Simulation summary

According to r²SCAN, orthorhombic HfRhSi2 (No. 63) has a volume-specific absorption cross-section σ_abs/V of a small sphere in H₂O (400–700 nm) of 16 μm²/μm³ and a volume-specific absorption cross-section σ_abs/V of a small sphere in H₂O (700–1350 nm) of 5.6 μm²/μm³.
At the r²SCAN level, orthorhombic W5RuIr6 (No. 71) shows a volume-specific absorption cross-section σ_abs/V of a small sphere in H₂O (400–700 nm) of 8.4 μm²/μm³ and a volume-specific absorption cross-section σ_abs/V of a small sphere in H₂O (700–1350 nm) of 3.5 μm²/μm³.
According to r²SCAN, tetragonal U3Fe2C5 (No. 139) has a volume-specific absorption cross-section σ_abs/V of a small sphere in H₂O (400–700 nm) of 13 μm²/μm³ and a volume-specific absorption cross-section σ_abs/V of a small sphere in H₂O (700–1350 nm) of 4.9 μm²/μm³.
According to r²SCAN, tetragonal Nb2RhPd (No. 123) has a volume-specific absorption cross-section σ_abs/V of a small sphere in H₂O (400–700 nm) of 12 μm²/μm³ and a volume-specific absorption cross-section σ_abs/V of a small sphere in H₂O (700–1350 nm) of 3.3 μm²/μm³.
At the r²SCAN+rVV10 level, cubic Fr2TlAuCl6 (No. 225) shows a volume-specific absorption cross-section σ_abs/V of a small sphere in H₂O (400–700 nm) of 20 μm²/μm³ and a volume-specific absorption cross-section σ_abs/V of a small sphere in H₂O (700–1350 nm) of 17 μm²/μm³.
At the r²SCAN level, hexagonal Hf4C2BiSb (No. 187) shows a volume-specific absorption cross-section σ_abs/V of a small sphere in H₂O (400–700 nm) of 18 μm²/μm³ and a volume-specific absorption cross-section σ_abs/V of a small sphere in H₂O (700–1350 nm) of 5.5 μm²/μm³.
According to r²SCAN, cubic ScZrNiCu (No. 216) has a volume-specific absorption cross-section σ_abs/V of a small sphere in H₂O (400–700 nm) of 19 μm²/μm³ and a volume-specific absorption cross-section σ_abs/V of a small sphere in H₂O (700–1350 nm) of 9.1 μm²/μm³.
At the r²SCAN level, monoclinic CrNb2Se4 (No. 12) shows a volume-specific absorption cross-section σ_abs/V of a small sphere in H₂O (400–700 nm) of 11 μm²/μm³ and a volume-specific absorption cross-section σ_abs/V of a small sphere in H₂O (700–1350 nm) of 4.6 μm²/μm³.
At the r²SCAN level, monoclinic AgGa4Al3 (No. 12) shows a volume-specific absorption cross-section σ_abs/V of a small sphere in H₂O (400–700 nm) of 4.1 μm²/μm³ and a volume-specific absorption cross-section σ_abs/V of a small sphere in H₂O (700–1350 nm) of 1.1 μm²/μm³.
According to r²SCAN, hexagonal La2Cu2SnGe (No. 187) has a volume-specific absorption cross-section σ_abs/V of a small sphere in H₂O (400–700 nm) of 16 μm²/μm³ and a volume-specific absorption cross-section σ_abs/V of a small sphere in H₂O (700–1350 nm) of 5.3 μm²/μm³.
According to r²SCAN, orthorhombic GaSn (No. 59) has a volume-specific absorption cross-section σ_abs/V of a small sphere in H₂O (400–700 nm) of 4.4 μm²/μm³ and a volume-specific absorption cross-section σ_abs/V of a small sphere in H₂O (700–1350 nm) of 1.4 μm²/μm³.
At the r²SCAN+rVV10 level, orthorhombic CaSn2Te4 (No. 63) shows a volume-specific absorption cross-section σ_abs/V of a small sphere in H₂O (400–700 nm) of 11 μm²/μm³ and a volume-specific absorption cross-section σ_abs/V of a small sphere in H₂O (700–1350 nm) of 3.3 μm²/μm³.
At the r²SCAN level, trigonal La2NiPd3Ga2 (No. 156) shows a volume-specific absorption cross-section σ_abs/V of a small sphere in H₂O (400–700 nm) of 22 μm²/μm³ and a volume-specific absorption cross-section σ_abs/V of a small sphere in H₂O (700–1350 nm) of 7.2 μm²/μm³.
According to r²SCAN, trigonal Nb10Ge6C (No. 162) has a volume-specific absorption cross-section σ_abs/V of a small sphere in H₂O (400–700 nm) of 14 μm²/μm³ and a volume-specific absorption cross-section σ_abs/V of a small sphere in H₂O (700–1350 nm) of 4.5 μm²/μm³.
According to r²SCAN+rVV10, monoclinic Sr3Ni2Sb4 (No. 12) has a volume-specific absorption cross-section σ_abs/V of a small sphere in H₂O (400–700 nm) of 16 μm²/μm³ and a volume-specific absorption cross-section σ_abs/V of a small sphere in H₂O (700–1350 nm) of 4.7 μm²/μm³.
According to r²SCAN, hexagonal Pd6InTe2 (No. 189) has a volume-specific absorption cross-section σ_abs/V of a small sphere in H₂O (400–700 nm) of 18 μm²/μm³ and a volume-specific absorption cross-section σ_abs/V of a small sphere in H₂O (700–1350 nm) of 4.9 μm²/μm³.
According to r²SCAN, monoclinic Mg2ZnInGa (No. 11) has a volume-specific absorption cross-section σ_abs/V of a small sphere in H₂O (400–700 nm) of 8.3 μm²/μm³ and a volume-specific absorption cross-section σ_abs/V of a small sphere in H₂O (700–1350 nm) of 2.6 μm²/μm³.
According to r²SCAN, hexagonal YbPdTl (No. 189) has a volume-specific absorption cross-section σ_abs/V of a small sphere in H₂O (400–700 nm) of 23 μm²/μm³ and a volume-specific absorption cross-section σ_abs/V of a small sphere in H₂O (700–1350 nm) of 4.6 μm²/μm³.
According to r²SCAN, tetragonal TiPdCd (No. 129) has a volume-specific absorption cross-section σ_abs/V of a small sphere in H₂O (400–700 nm) of 16 μm²/μm³ and a volume-specific absorption cross-section σ_abs/V of a small sphere in H₂O (700–1350 nm) of 4.3 μm²/μm³.
According to r²SCAN, Mo5SiB2 (I4/mcm) has a volume-specific absorption cross-section σ_abs/V of a small sphere in H₂O (400–700 nm) of 16 μm²/μm³ and a volume-specific absorption cross-section σ_abs/V of a small sphere in H₂O (700–1350 nm) of 3.3 μm²/μm³.
According to r²SCAN, tetragonal YNiSiN (No. 129) has a volume-specific absorption cross-section σ_abs/V of a small sphere in H₂O (400–700 nm) of 13 μm²/μm³ and a volume-specific absorption cross-section σ_abs/V of a small sphere in H₂O (700–1350 nm) of 15 μm²/μm³.
At the r²SCAN level, Pd5GaSe (P4/mmm) shows a volume-specific absorption cross-section σ_abs/V of a small sphere in H₂O (400–700 nm) of 17 μm²/μm³ and a volume-specific absorption cross-section σ_abs/V of a small sphere in H₂O (700–1350 nm) of 3.3 μm²/μm³.
According to r²SCAN, orthorhombic WPd3 (No. 59) has a volume-specific absorption cross-section σ_abs/V of a small sphere in H₂O (400–700 nm) of 7.9 μm²/μm³ and a volume-specific absorption cross-section σ_abs/V of a small sphere in H₂O (700–1350 nm) of 2.6 μm²/μm³.
At the r²SCAN level, LaScPt2Zn2 (P-3m1) shows a volume-specific absorption cross-section σ_abs/V of a small sphere in H₂O (400–700 nm) of 20 μm²/μm³ and a volume-specific absorption cross-section σ_abs/V of a small sphere in H₂O (700–1350 nm) of 5.7 μm²/μm³.